DFT results

Within r2SCAN molecular dynamics, one impact of a neutral 50 eV Ar atom on bare Mo(110) surface (incident at 75° from the normal, on a line that passes 1.79 Å from Mo at the top and 1.24 Å from Mo at the top, slab at 0 K) (remark: not checked against measurements; one trajectory, not a mean) is found to have a number of broken bonds remaining in the slab of 0.00.
Within r2SCAN molecular dynamics, one impact of a neutral 50 eV Ar atom on bare Cu(111) surface (incident at 75° from the normal, on a line that passes 1.76 Å from Cu at the top and 1.16 Å from Cu at the top, slab at 0 K) (remark: not checked against measurements; one trajectory, not a mean) is found to have a number of broken bonds remaining in the slab of 0.00.
One impact of a neutral 15 eV Ar atom on O-dosed clean W(110), 14.2 O atoms/nm² (incident along the normal, aimed at a point 0.1 Å from the highest atom, which is O, on a line that passes 0.11 Å from O 1.2 Å above the top and 1.60 Å from W at the top, slab at 0 K) was studied in r2SCAN molecular dynamics (remark: not checked against measurements; one trajectory, not a mean), where its number of broken bonds remaining in the slab equals 0.00.
One impact of a neutral 50 eV Ar atom on bare MgO(100) (incident along the normal, aimed at a point 0.1 Å from the highest atom, which is O, on a line that passes 0.09 Å from O at the top and 0.10 Å from Mg 2.1 Å below the top, slab at 0 K) was studied in RPBE molecular dynamics (remark: not checked against measurements; one trajectory, not a mean), where its number of broken bonds remaining in the slab equals 0.00.
One impact of a neutral 25 eV C atom on bare monoclinic HfO2(-111) (incident along the normal, aimed at a point 0.1 Å from the highest Hf atom, on a line that passes 1.69 Å from O at the top and 0.10 Å from Hf 0.9 Å below the top, slab at 0 K) was studied in RPBE molecular dynamics (remark: not checked against measurements; one trajectory, not a mean), where its post-relaxation number of broken bonds between the remaining slab atoms equals 0.00.
Within r2SCAN molecular dynamics, one impact of a neutral 25 eV Ne atom on siloxane-bridged bare quartz SiO2(0001) (α phase) (incident along the normal, aimed at a point 0.1 Å from the highest Si atom, on a line that passes 1.57 Å from O at the top and 1.51 Å from O 0.1 Å below the top, slab at 0 K) (remark: not checked against measurements; one trajectory, not a mean) is found to have a number of broken bonds remaining in the slab of 0.00.
One impact of a neutral 15 eV Ar atom on F-terminated Si(100)-(2×1) (one F per dimer atom) (incident along the normal, aimed at a point 0.1 Å from the middle of the widest gap between the top atoms, on a line that passes 1.89 Å from Si 1.2 Å below the top and 0.15 Å from Si 2.5 Å below the top, slab at 0 K) was studied in r2SCAN molecular dynamics (remark: not checked against measurements; one trajectory, not a mean), where its post-relaxation number of broken bonds between the remaining slab atoms equals 2 and its newly formed bond count in the slab among the atoms that remain, after relaxation equals 0.00.